* Hf5CoSn3 (P63/mcm): PBEsol+DMFT at 600 K with a fixed double counting, paramagnetic PM-state E_gap (DMFT) 0.0 eV, DMFT mass enhancement 1.10, DMFT-calculated electronic heat capacity coefficient per f.u. 22.1 mJ/(mol K²), equal-time local moment from DMFT 1.448 μB, DMFT local moment m_loc on long timescales 0.30 μB
* monoclinic Fe7Ni3 (C2/m, no. 12): r²SCAN+DMFT at 600 K with a fixed double counting, paramagnetic PM-state E_gap (DMFT) 0.0 eV, maximum instantaneous local moment along a single axis (DMFT) 2.51 μB, DMFT long-time local moment along one axis in the paramagnetic state, maximum over sites 2.11 μB